orthorhombic Ca2 Pb1 (space group Pnma), v_{Ca}[0] defect (13-fold site), 24-atom supercell, Pb-rich conditions by LDA (remark: doubtful: it includes the strain energy of another functional's geometry) → formation enthalpy 1.1 eV
tetragonal Ag1 Pd2 Zr1 (space group P4/mmm), v_{Pd}[0] defect, supercell size: 32 atoms, reference: pure elements by r2SCAN → formation enthalpy 2.1 eV
trigonal Nb1 Se7 Te1 W3 (space group P3m1), v_{Se}[0] defect (site 3 of 7), supercell size: 48 atoms, reference: pure elements by optB88-vdW (remark: doubtful: it includes the strain energy of another functional's geometry) → formation enthalpy 3.3 eV
tetragonal Al2 As7 In5 (space group I-4m2), As_{In}[0] defect (site 1 of 3), supercell size: 28 atoms, reference: pure elements by optB86b-vdW (remark: doubtful: it includes the strain energy of another functional's geometry) → formation enthalpy 1.6 eV
monoclinic As5 Ga7 P2 (space group Cm), v_{Ga}[0] defect (site 5 of 7), supercell size: 28 atoms, reference: pure elements by LDA (remark: doubtful: it includes the strain energy of another functional's geometry) → formation enthalpy 3.4 eV
monoclinic ordered Mg0.375Cd0.25Zn0.375S (space group Pm), v_{Mg}[0] defect (site 1 of 3), supercell size: 32 atoms, reference: pure elements by MACE-MPA-0 (machine-learned potential) → formation enthalpy 5.0 eV
orthorhombic Ag2 Ge1 Hg1 S2 Te2 (space group Fmm2), v_{Hg}[0] defect, supercell size: 32 atoms, reference: pure elements by HSE06 (remark: doubtful: it includes the strain energy of another functional's geometry) → formation enthalpy 1.5 eV
tetragonal Al3 Rh2 Ru1 (space group P4/mmm), Rh_{Ru}[0] defect, supercell size: 24 atoms, reference: pure elements by HSE06 (remark: doubtful: it includes the strain energy of another functional's geometry) → formation enthalpy -1.2 eV
triclinic ordered In0.25Ga0.75P0.375As0.625 (space group P1), In_{Ga}[0] defect (site 3 of 6), supercell size: 32 atoms, reference: pure elements by SevenNet-l3i5 (machine-learned potential) → formation enthalpy 0.4 eV
Y2Pd6B (space group P4/mmm), neutral Pd vacancy (13-fold site), 36-atom cell, from the pure elements by PBEsol → formation enthalpy 2.1 eV
Ir2RhGa4 (space group I4/mmm), neutral Ga-on-Rh antisite, 28-atom cell, from the pure elements by PBEsol → formation enthalpy 2.3 eV
YPd6Al (space group P4/mmm), neutral H interstitial, 32-atom cell, from the pure elements by PBEsol → formation enthalpy -0.6 eV
triclinic Cu5 Ge1 Pt4 (space group P-1), v_{Pt}[0] defect (next to 8 Cu, 1 Ge and 3 Pt), supercell size: 30 atoms, reference: pure elements by optB88-vdW (remark: doubtful: it includes the strain energy of another functional's geometry) → formation enthalpy 1.0 eV
rhombohedral Ga4 Ir1 Ru2 Sr1 (space group R-3m), v_{Ga}[0] defect (4-fold site), supercell size: 32 atoms, reference: pure elements by PET-OMat-S (machine-learned potential) → formation enthalpy 2.0 eV
triclinic Cu11 Y1 Zn1 (space group P-1), v_{Cu}[0] defect (next to 10 Cu), supercell size: 26 atoms, reference: pure elements by r²SCAN+SOC (remark: doubtful: it includes the strain energy of another functional's geometry) → formation enthalpy 1.1 eV
CsCuS (space group Cmcm), neutral Cs vacancy, 36-atom cell, from the pure elements by r²SCAN+D4 → formation enthalpy 2.9 eV
rhombohedral La1 N2 Zr1 (space group R-3m), C_{i}[0] defect, supercell size: 28 atoms, reference: pure elements by AM05 (remark: doubtful: it includes the strain energy of another functional's geometry) → formation enthalpy 3.4 eV
rhombohedral Co1 Ru1 Si3 V1 (space group R3m), Ru_{Co}[0] defect, supercell size: 24 atoms, reference: pure elements by PBEsol → formation enthalpy 0.6 eV
AgAl7 (space group P4/mmm), neutral Al vacancy (site 4 of 4), 32-atom cell, Al-rich by r2SCAN (remark: doubtful) → formation enthalpy 0.6 eV
La8Sn5Te (space group I-4), neutral Sn vacancy (site 2 of 2), 28-atom cell, from the pure elements by LDA (remark: doubtful: it includes the strain energy of another functional's geometry) → formation enthalpy 3.2 eV
tetragonal Mg4 Pt2 Y1 (space group P42/mnm), v_{Pt}[0] defect, supercell size: 28 atoms, reference: pure elements by r²SCAN+SOC (remark: doubtful: it includes the strain energy of another functional's geometry) → formation enthalpy 2.8 eV
triclinic Ag1 O8 P2 Rh1 (space group P-1), Ag_{P}[0] defect, supercell size: 36 atoms, reference: pure elements by PBEsol (remark: doubtful: it relaxed to a cell whose proportions differ from the given one's by over 8%) → formation enthalpy 9.6 eV
triclinic Al3 Ga2 In2 P7 (space group P1), P_{In}[0] defect (site 1 of 2), supercell size: 28 atoms, reference: pure elements by SevenNet-0+D3(BJ) (machine-learned potential) → formation enthalpy 0.9 eV
monoclinic As4 Ga6 N1 Sb1 (space group Cm), H_{i}[0] defect, supercell size: 36 atoms, reference: pure elements by LDA (remark: doubtful: it includes the strain energy of another functional's geometry) → formation enthalpy -0.7 eV
tetragonal Al1 Ti2 (space group I4/mmm), H_{i}[0] defect, 27-atom supercell, Ti-rich conditions by PBEsol → formation enthalpy -0.8 eV
tetragonal Cu2 La1 O4 S2 Sb2 (space group I4/mmm), v_{Sb}[0] defect, supercell size: 44 atoms, reference: pure elements by HSE06+D3(BJ) (remark: doubtful: it includes the strain energy of another functional's geometry) → formation enthalpy 3.8 eV
monoclinic ordered Cs0.5K1.5AuSb (space group Pm), v_{K}[0] defect (site 2 of 3), supercell size: 32 atoms, reference: pure elements by MACE-MPA-0+D3(BJ) (machine-learned potential) → formation enthalpy 1.3 eV
La3PSe2 (space group Immm), neutral La vacancy (site 1 of 2), 30-atom cell, from the pure elements by r2SCAN → formation enthalpy 3.0 eV
Pt2CuGa (space group I4/mmm), neutral Pt vacancy, 32-atom cell, from the pure elements by HSE06 (remark: doubtful: it includes the strain energy of another functional's geometry) → formation enthalpy 1.8 eV
In5Ga2As7 (space group P1), neutral In-on-As antisite (site 4 of 7), 28-atom cell, from the pure elements by MACE-MPA-0 (machine-learned potential) → formation enthalpy 1.5 eV
tetragonal Mn2 Pt9 W1 (space group P4/mmm), v_{Pt}[0] defect (site 1 of 4), supercell size: 24 atoms, reference: pure elements by PBEsol → formation enthalpy 1.9 eV
trigonal C4 Mo1 Nb6 Ta1 (space group P3m1), v_{C}[0] defect (site 2 of 4), supercell size: 48 atoms, reference: pure elements by HSE06 (remark: doubtful: it includes the strain energy of another functional's geometry) → formation enthalpy 3.5 eV